Task: estimate the r2SCAN ΔSCF on r2SCAN+rVV10 geometries result for a surface Co atom (bonded to 2 H and 9 Co; 0.1 Å above the adsorbate-free surface's top heavy atom) beside reacted AsH3 (split into As (on Co) and 3 × H (on Co)) on bare Co(0001) (coverage 1.19 per nm²) (remark: its lab check passed, but had no case like this; other products may be lower; about the mean of a spin-split line).
Answer: core-level Co 2p3/2 binding-energy shift (relative to the substrate's own line) -0.01 eV, initial-state part of the Co 2p3/2 shift (relative to the substrate's own line) -0.04 eV and final-state (screening) part of the Co 2p3/2 shift (relative to the substrate's own line) 0.03 eV

Q: What does RPBE ΔSCF on r2SCAN+rVV10 geometries give for a surface Co atom (bonded to 7 Si, and to Al of the adsorbate; 0.6 Å below the adsorbate-free surface's top heavy atom) beside intact adsorbed AlCl3 on Si-terminated bare CoSi2(111) surface (outermost trilayer Si-Co-Si) (θ = 0.91 nm⁻²) (remark: its lab check passed, but had no case like this)?
A: The core-level Co 2p3/2 binding-energy shift (relative to the substrate's own line) is 0.17 eV.